Crystal; Case; Functional; Remark; Result
a-InGaZnO (In:Ga:Zn = 1:4:1); "Zn atom (neighbours O at 1.94, 1.98, 2.01 and 2.10 Å; nearest metal Ga at 2.90 Å; 2.41 Å from the defect) at interstitial H (charge +1; as a hydroxyl; nearest metals Zn at 2.4 Å, In at 2.7 Å, In at 2.8 Å, Zn at 2.9 Å and Ga at 3.2 Å)"; LAK on r²SCAN geometries; "such values missed their lab check; a learned potential made the glass"; "C_Q (e²qQ/h) of ⁶⁷Zn 34.1 MHz; ηQ 0.13"
a-GaZnO (Ga:Zn = 1:2); "Zn atom (bonded to 4 O; 3.50 Å from the defect) at an O vacancy (charge +2; the missing O was bonded to 1 Ga and 3 Zn; nearest metals Zn at 2.1 Å, Ga at 2.3 Å, Zn at 2.5 Å, Zn at 2.7 Å and Zn at 2.9 Å)"; r²SCAN; "such values missed their lab check; a learned potential made the glass; includes a lasting rearrangement of the glass"; "C_Q (e²qQ/h) of ⁶⁷Zn 16.6 MHz; ηQ 0.83"
a-GaZnO (Ga:Zn = 1:1); Zn atom (bonded to 4 O at 1.91 to 2.13 Å), quenched, defect-free, sample ID 6; r²SCAN with semicore states; "such values missed their lab check; a learned potential made the glass; the sign means little, as η is near 1"; C_Q (e²qQ/h) of ⁶⁷Zn 28.0 MHz
a-InZnO (In:Zn = 2:1); "Zn atom (bonded to 5 O; to 4 O without the defect; 3.79 Å from the defect) at interstitial H (charge +1; as a hydroxyl; nearest metals Zn at 2.4 Å, In at 2.6 Å, In at 2.7 Å, In at 2.7 Å and Zn at 3.0 Å)"; r²SCAN; "such values missed their lab check; a learned potential made the glass; includes a lasting rearrangement of the glass"; "C_Q (e²qQ/h) of ⁶⁷Zn 19.7 MHz; ηQ 0.47"
a-InGaZnO (In:Ga:Zn = 2:1:3); "Zn atom (bonded to 5 O; 3.80 Å from the defect) at an O vacancy holding one H (charge -1; as H on metal; the missing O was bonded to 2 In and 2 Zn; nearest metals Zn at 1.5 Å, In at 1.7 Å, Zn at 2.1 Å, In at 2.5 Å and In at 3.5 Å)"; r²SCAN; "such values missed their lab check; a learned potential made the glass; it may ionize in a larger cell; metals trap two of the electrons, and in HSE06 such forms are almost never as stable as charge +1"; "C_Q (e²qQ/h) of ⁶⁷Zn -20.9 MHz; ηQ 0.65"
a-InZnO (In:Zn = 1:2); "Zn atom (bonded to 4 O; 2.93 Å from the defect) at interstitial H (charge -1; as a hydroxyl; nearest metals Zn at 2.5 Å, In at 2.8 Å, Zn at 2.9 Å, Zn at 3.1 Å and In at 3.1 Å)"; LAK on r²SCAN geometries; "such values missed their lab check; a learned potential made the glass; it may ionize in a larger cell; metals trap two of the electrons, and in HSE06 such forms are almost never as stable as charge +1; the sign means little, as η is near 1"; C_Q (e²qQ/h) of ⁶⁷Zn 14.3 MHz
amorphous In-Zn oxide (In:Zn = 1:3); "Zn atom (bonded to 4 O; 3.76 Å from the defect) at an O vacancy (charge 0; the missing O was bonded to 4 Zn; nearest metals Zn at 1.6 Å, Zn at 1.8 Å, Zn at 1.9 Å, Zn at 2.1 Å and Zn at 3.5 Å)"; LAK on r²SCAN geometries; "such values missed their lab check; a learned potential made the glass; the sign means little, as η is near 1"; C_Q (e²qQ/h) of ⁶⁷Zn 20.4 MHz
amorphous InGaZnO4 quenched at 3 K/ps; "Zn atom (bonded to 4 O; 3.96 Å from the defect) at an O vacancy with one H 2.9 Å away (charge -1; as H on metal; the missing O was bonded to 3 In; the metals nearest to the vacant site are In at 1.9 Å, In at 1.9 Å, In at 2.0 Å, Zn at 2.9 Å and Ga at 3.5 Å)"; r²SCAN; "such values missed their lab check; a learned potential made the glass; metals trap two of the electrons, and in HSE06 such forms are almost never as stable as charge +1; includes a lasting rearrangement of the glass"; "C_Q (e²qQ/h) of ⁶⁷Zn 20.0 MHz; ηQ 0.79"
a-InZnO (In:Zn = 1:5); Zn atom (bonded to 4 O at 1.97 to 2.06 Å), quenched, defect-free, sample ID 5; r²SCAN with semicore states; "such values missed their lab check; a learned potential made the glass"; C_Q (e²qQ/h) of ⁶⁷Zn -9.0 MHz
a-InGaZnO (In:Ga:Zn = 1:3:6); Zn atom (bonded to 5 O at 2.01 to 2.19 Å), quenched, defect-free, sample ID 5; r²SCAN with semicore states; "such values missed their lab check; a learned potential made the glass"; C_Q (e²qQ/h) of ⁶⁷Zn 14.1 MHz
a-InGaZnO (In:Ga:Zn = 5:1:6); "Zn atom (bonded to 4 O; 3.73 Å from the defect) at interstitial H (charge -1; as H on metal; nearest metals Zn at 1.6 Å, Zn at 1.9 Å, In at 2.0 Å, Zn at 2.2 Å and In at 3.4 Å)"; HSE06 on r²SCAN geometries; "such values missed their lab check; a learned potential made the glass; usually not the lowest form at this charge"; C_Q (e²qQ/h) of ⁶⁷Zn 15.4 MHz
a-InGaZnO (In:Ga:Zn = 1:2:1); "Zn atom (with a share of the trapped electrons; neighbours O at 1.97, 2.03 and 2.28 Å; nearest metal Ga at 2.36 Å; 2.78 Å from the defect) at interstitial H (charge -1; as a hydroxyl; nearest metals Zn at 2.2 Å, Ga at 2.2 Å, In at 2.7 Å, Zn at 2.8 Å and Ga at 3.1 Å)"; r²SCAN; "such values missed their lab check; a learned potential made the glass; metals trap two of the electrons, and in HSE06 such forms are almost never as stable as charge +1"; "C_Q (e²qQ/h) of ⁶⁷Zn 28.4 MHz; ηQ 0.23"
amorphous Ga-Zn oxide (Ga:Zn = 1:5); "Zn atom (bonded to 4 O; 3.47 Å from the defect) at an O vacancy holding one H (charge -1; as H on metal; the missing O was bonded to 1 Ga and 3 Zn; nearest metals Ga at 1.6 Å, Zn at 1.8 Å, Zn at 2.1 Å, Zn at 2.7 Å and Ga at 3.2 Å)"; r²SCAN; "such values missed their lab check; a learned potential made the glass; metals trap two of the electrons, and in HSE06 such forms are almost never as stable as charge +1"; "C_Q (e²qQ/h) of ⁶⁷Zn -15.9 MHz; ηQ 0.59"
a-InGaZnO (In:Ga:Zn = 1:1:2); "Zn atom (bonded to 5 O; 2.93 Å from the defect) at an O vacancy (charge 0; the missing O was bonded to 1 In, 1 Ga and 2 Zn; nearest metals Ga at 1.6 Å, In at 1.6 Å, Zn at 2.7 Å, Zn at 2.9 Å and Ga at 3.1 Å)"; r²SCAN; "such values missed their lab check; a learned potential made the glass"; "C_Q (e²qQ/h) of ⁶⁷Zn 16.0 MHz; ηQ 0.67"
a-GaZnO (Ga:Zn = 2:1); "Zn atom (bonded to 4 O; 3.57 Å from the defect) at interstitial H (charge +1; as a hydroxyl; nearest metals Ga at 2.4 Å, Zn at 2.4 Å, Ga at 2.6 Å, Ga at 3.1 Å and Ga at 3.3 Å)"; HSE06 on r²SCAN geometries; "such values missed their lab check; a learned potential made the glass"; C_Q (e²qQ/h) of ⁶⁷Zn -29.4 MHz
amorphous In-Ga-Zn oxide (In:Ga:Zn = 3:1:1); "Zn atom (bonded to 4 O; to 3 O without the defect; 3.31 Å from the defect) at an O vacancy (charge +2; the missing O was bonded to 3 In; nearest metals In at 2.4 Å, In at 2.5 Å, In at 3.0 Å, Zn at 3.1 Å and In at 3.2 Å)"; LAK on r²SCAN geometries; "such values missed their lab check; a learned potential made the glass"; C_Q (e²qQ/h) of ⁶⁷Zn 33.0 MHz